Calculated properties

With PBEsol, we obtain for the neutral Vac_Ti defect (next to 2 C and 4 N) in tetragonal NbTi2C2N (space group I4mm) (simulation box of 30 atoms) a density of states N(E) averaged over approximately EF ± 0.4 eV of 0.275 states/eV per atom. Calculations on a tetragonal CuAg3(100) slab (space group P4/nmm) (7.1 Å thick) with HSE06 (remark: doubtful: it includes the strain energy of another functional's geometry) yield a surface energy σ of 0.97 J/m^2.